Compound; Symmetry; Theory; States at the Fermi level [per eV per atom]
Ba3InGa4; C2/m; DFT (r2SCAN); 0.52
orthorhombic Cu4Hf3Ge4; Immm; DFT (r2SCAN); 0.40